Computed values

r2SCAN+rVV10 gives Cl₃I₄Sc₃Se (space group P3m1, trigonal) a scandium electric field gradient (V_zz) of 0.47 ×10²¹ V/m², a scandium electric field gradient (EFG) asymmetry parameter of 0.52, a magnitude of the Sc quadrupole coupling constant of 2.52 MHz, a highest NQR transition frequency for Sc of 0.525 MHz, a selenium electric field gradient (V_zz) of -0.88 ×10²¹ V/m² and a selenium electric field gradient (EFG) asymmetry parameter of 0.00. r2SCAN gives TiFe2Pd8 (space group C2/m) a titanium electric field gradient (V_zz) of -0.90 ×10²¹ V/m², a titanium electric field gradient (EFG) asymmetry parameter of 0.60, a magnitude of the Ti quadrupole coupling constant of 5.35 MHz, a highest NQR transition frequency for Ti of 1.10 MHz, an iron electric field gradient (V_zz) of 1.20 ×10²¹ V/m² and an iron electric field gradient (EFG) asymmetry parameter of 0.31. r2SCAN gives Sc2OsGa (space group P4/mmm) a scandium electric field gradient (V_zz) of 0.09 ×10²¹ V/m², a scandium electric field gradient (EFG) asymmetry parameter of 0.00, a magnitude of the Sc quadrupole coupling constant of 0.497 MHz, a highest NQR transition frequency for Sc of 0.107 MHz, a gallium electric field gradient (V_zz) of -0.43 ×10²¹ V/m² and a gallium electric field gradient (EFG) asymmetry parameter of 0.00. r2SCAN gives Ge₂Ni₉S₂ (space group I4̄m2, tetragonal) a germanium electric field gradient (V_zz) of -0.94 ×10²¹ V/m², a germanium electric field gradient (EFG) asymmetry parameter of 0.41, a magnitude of the Ge quadrupole coupling constant of 4.47 MHz, a highest NQR transition frequency for Ge of 0.735 MHz, a sulfur electric field gradient (V_zz) of -2.35 ×10²¹ V/m² and a sulfur electric field gradient (EFG) asymmetry parameter of 0.38. r2SCAN+rVV10 predicts that ZnMn2Te4 (space group Fd-3m) has a zinc electric field gradient (V_zz) of 0.00 ×10²¹ V/m², a manganese electric field gradient (V_zz) of 0.25 ×10²¹ V/m², a manganese electric field gradient (EFG) asymmetry parameter of 0.00, a magnitude of the Mn quadrupole coupling constant of 1.98 MHz, a highest NQR transition frequency for Mn of 0.595 MHz and a tellurium electric field gradient (V_zz) of 5.75 ×10²¹ V/m². r2SCAN gives CrKO₄Tl (space group Cmcm, orthorhombic) a chromium electric field gradient (V_zz) of -0.66 ×10²¹ V/m², a chromium electric field gradient (EFG) asymmetry parameter of 0.53, a magnitude of the Cr quadrupole coupling constant of 2.39 MHz and a highest NQR transition frequency for Cr of 1.25 MHz. r2SCAN+rVV10 gives AgBr₅CaNa₂ (space group Cmc2₁, orthorhombic) a silver electric field gradient (V_zz) of -5.44 ×10²¹ V/m², a silver electric field gradient (EFG) asymmetry parameter of 0.34, a calcium electric field gradient (V_zz) of -0.38 ×10²¹ V/m², a calcium electric field gradient (EFG) asymmetry parameter of 0.58, a magnitude of the Ca quadrupole coupling constant of 0.374 MHz and a highest NQR transition frequency for Ca of 0.077 MHz. r2SCAN gives Au₃Ga₂Pd₂ (space group C2/m, monoclinic) a palladium electric field gradient (V_zz) of -4.77 ×10²¹ V/m², a palladium electric field gradient (EFG) asymmetry parameter of 0.36, a magnitude of the Pd quadrupole coupling constant of 76.2 MHz, a highest NQR transition frequency for Pd of 22.3 MHz, a gallium electric field gradient (V_zz) of 5.53 ×10²¹ V/m² and a gallium electric field gradient (EFG) asymmetry parameter of 0.14. r2SCAN predicts that Au₂Ge₄Pd₂Sr₃ (space group Immm, orthorhombic) has a palladium electric field gradient (V_zz) of 5.72 ×10²¹ V/m², a palladium electric field gradient (EFG) asymmetry parameter of 0.00, a magnitude of the Pd quadrupole coupling constant of 91.3 MHz and a highest NQR transition frequency for Pd of 27.4 MHz. r2SCAN+U predicts that CoO₆Sr₂Y (space group I4/mmm, tetragonal) has a strontium electric field gradient (V_zz) of -1.76 ×10²¹ V/m², a strontium electric field gradient (EFG) asymmetry parameter of 0.00, a magnitude of the Sr quadrupole coupling constant of 12.9 MHz, a highest NQR transition frequency for Sr of 2.16 MHz, an yttrium electric field gradient (V_zz) of 1.42 ×10²¹ V/m² and an yttrium electric field gradient (EFG) asymmetry parameter of 0.00. r2SCAN+rVV10 gives C₁₂H₁₉BO₄ (space group P1̄, triclinic) a boron electric field gradient (V_zz) of 2.90 ×10²¹ V/m², a boron electric field gradient (EFG) asymmetry parameter of 0.45, a magnitude of the B quadrupole coupling constant of 2.84 MHz and a highest NQR transition frequency for B of 1.47 MHz. r2SCAN gives Ra2YbSbO6 (space group Fm-3m) a radium electric field gradient (V_zz) of -0.147 ×10²¹ V/m², a radium electric field gradient (EFG) asymmetry parameter of 0.02, an antimony electric field gradient (V_zz) of -0.084 ×10²¹ V/m², an antimony electric field gradient (EFG) asymmetry parameter of 0.10, a magnitude of the Sb quadrupole coupling constant of 1.10 MHz and a highest NQR transition frequency for Sb of 0.331 MHz. r2SCAN gives VWRhIr (space group I-4m2) a rhodium electric field gradient (V_zz) of 2.55 ×10²¹ V/m² and a rhodium electric field gradient (EFG) asymmetry parameter of 0.00. r2SCAN+rVV10 predicts that C₈H₆Cl₂Cu₂N₄ (space group P2₁/c, monoclinic) has a copper electric field gradient (V_zz) of -4.15 ×10²¹ V/m², a copper electric field gradient (EFG) asymmetry parameter of 0.93, a magnitude of the Cu quadrupole coupling constant of 22.1 MHz, a highest NQR transition frequency for Cu of 12.5 MHz, a chlorine electric field gradient (V_zz) of -5.95 ×10²¹ V/m² and a chlorine electric field gradient (EFG) asymmetry parameter of 0.53. r2SCAN predicts that Gd3NbO7 (space group Pnma) has a niobium electric field gradient (V_zz) of 6.46 ×10²¹ V/m², a niobium electric field gradient (EFG) asymmetry parameter of 0.24, a magnitude of the Nb quadrupole coupling constant of 50.0 MHz and a highest NQR transition frequency for Nb of 8.30 MHz. r2SCAN+rVV10 predicts that Br₂ISc₂ (space group C2/m, monoclinic) has an iodine electric field gradient (V_zz) of 14.2 ×10²¹ V/m², an iodine electric field gradient (EFG) asymmetry parameter of 0.05, a magnitude of the I quadrupole coupling constant of 236 MHz and a highest NQR transition frequency for I of 70.8 MHz.